Simulation summary

At the r²SCAN+rVV10 with HSE06 band edges level, a Fm-3m KI(100)/Pnma BaI2(100) junction shows a valence band offset Ev(film) − Ev(substrate) of 0.709 eV and a conduction band offset Ec(film) − Ec(substrate) of 1.52 eV. At the r²SCAN+rVV10 with HSE06 band edges level, a Fm-3m PbF2(111)/F-43m InAs(111)A junction, lattice match 3 shows a valence band offset Ev(film) − Ev(substrate) of -3.35 eV and a conduction band offset Ec(film) − Ec(substrate) of 1.79 eV. At the r²SCAN+rVV10 with HSE06 band edges level, a Fm-3m NaF(100)/Pm-3m Ca3PN(100) junction, lattice match 3 shows a valence band offset Ev(film) − Ev(substrate) of -6.36 eV and a conduction band offset Ec(film) − Ec(substrate) of 0.859 eV. At the r²SCAN+rVV10 with HSE06 band edges level, an Ima2 Ca2Al2O5(010)/P42/mnm TiO2(101) junction shows a valence band offset Ev(film) − Ev(substrate) of -0.473 eV and a conduction band offset Ec(film) − Ec(substrate) of 1.44 eV. At the r²SCAN+rVV10 with HSE06 band edges level, an I4/mmm RbAgO(110)/F-43m GaP(110) junction shows a valence band offset Ev(film) − Ev(substrate) of -0.105 eV and a conduction band offset Ec(film) − Ec(substrate) of 0.564 eV. At the r²SCAN+rVV10 with HSE06 band edges level, a Fm-3m BaO(100)/Fm-3m CaF2(110) junction, lattice match 2 shows a valence band offset Ev(film) − Ev(substrate) of 4.28 eV and a conduction band offset Ec(film) − Ec(substrate) of -1.99 eV. According to r²SCAN+rVV10 with HSE06 band edges, a P63/mmc MoTe2(0001)/Pnma BaI2(001) junction has a valence band offset Ev(film) − Ev(substrate) of 0.641 eV and a conduction band offset Ec(film) − Ec(substrate) of -2.05 eV. According to r²SCAN+rVV10 with HSE06 band edges, an I4/mmm Ca4Sb2O(001)/I4/mmm Ca4As2O(001) junction has a valence band offset Ev(film) − Ev(substrate) of 0.710 eV and a conduction band offset Ec(film) − Ec(substrate) of 0.215 eV. According to r²SCAN+rVV10 with HSE06 band edges, a Fd-3m La2Hf2O7(110)/R-3c LaAlO3(10-14) junction has a valence band offset Ev(film) − Ev(substrate) of 0.120 eV and a conduction band offset Ec(film) − Ec(substrate) of 0.781 eV. At the r²SCAN+rVV10 with HSE06 band edges level, a P42/mnm TiO2(101)/C2/c ZnSiO3(100) junction shows a valence band offset Ev(film) − Ev(substrate) of 1.43 eV and a conduction band offset Ec(film) − Ec(substrate) of -0.748 eV. According to r²SCAN+rVV10 with HSE06 band edges, a F-43m CuBr(110)/Fd-3m Ge(110) junction has a valence band offset Ev(film) − Ev(substrate) of -1.18 eV and a conduction band offset Ec(film) − Ec(substrate) of 0.337 eV. In experiments on the interface of Ge with CuBr, the valence band offset is 0.7 eV (in size, photoemission) and the conduction band offset is 1.6 eV (in size, photoemission). According to r²SCAN+rVV10 with HSE06 band edges, Fm-3m Xe(100) on R-3m SrCN2(01-12) has a valence band offset Ev(film) − Ev(substrate) of -2.99 eV and a conduction band offset Ec(film) − Ec(substrate) of -0.429 eV. At the r²SCAN+rVV10 with HSE06 band edges level, a Pnma YCrO3(001)/Pnma LaCrO3(001) junction, lattice match 2 shows a valence band offset Ev(film) − Ev(substrate) of 0.180 eV and a conduction band offset Ec(film) − Ec(substrate) of 0.206 eV. According to r²SCAN+rVV10 with HSE06 band edges, an I4/mmm SnF4(001)/Fdd2 PtF4(010) junction, lattice match 2 has a valence band offset Ev(film) − Ev(substrate) of -2.00 eV and a conduction band offset Ec(film) − Ec(substrate) of 0.239 eV. According to r²SCAN+rVV10 with HSE06 band edges, P63mc PbI2(0001) [4H polytype] on P-3m1 CaCd2Sb2(0001) has a valence band offset Ev(film) − Ev(substrate) of -2.84 eV and a conduction band offset Ec(film) − Ec(substrate) of -1.22 eV. According to r²SCAN+rVV10 with HSE06 band edges, F-43m ZnTe(110) on Fm-3m HfO2(110) has a valence band offset Ev(film) − Ev(substrate) of 2.69 eV and a conduction band offset Ec(film) − Ec(substrate) of -0.711 eV.